Calculated properties

Task: estimate the r²SCAN result for Zn3CdSSeTe2 (space group Amm2) (remark: doubtful: it includes the strain energy of another functional's geometry).
Answer: energy of mixing from Cd4SSeTe2 and Zn4SSeTe2 in the Amm2 structure 6.909 meV/atom